Calculated properties

bixbyite indium oxide [Ia3̄], nearest-neighbor Ga_{In}–C_{O} pair, charge +2, on the In site with 6 O at 2.13 to 2.23 Å, atom: Ga with 3 O at 1.87 to 1.89 Å and 1 C at 1.90 Å, part of the defect | r²SCAN ΔSCF (remark: such values missed their lab check, which had only other elements) | initial-state contribution to the Ga 2p core-level shift relative to substitutional Ga on the In site in charge state 0: 1.29 eV
Al₂O₃/Al₀.₂₅Ga₀.₇₅N(0001), Ga atom (bonded to 3 N at 1.97 to 2.01 Å; 1.9 Å from the defect's centre; 5.9 Å into the Al0.25Ga0.75N from the interface at the Ga face (0001) of Al0.25Ga0.75N) at an N vacancy (charge 0; spin moment 1 μB; 6.1 Å into the Al0.25Ga0.75N from the interface at the N face (000-1) of Al0.25Ga0.75N) in a stack | PBEsol ΔSCF on HSE06 geometries (remark: atoms' shifts narrowly missed their lab check; one small model of the interface; the glass has partly ordered) | initial-state contribution to the Ga 2p core-level shift relative to the same atom without the defect: 0.07 eV | final-state relaxation contribution to the Ga 2p BE shift vs. the same atom with no defect: -0.51 eV